Computed values

sodium bismuth selenide (NaBiSe2) (R-3m) by HSE06 hybrid DFT → formation enthalpy -0.79 eV/atom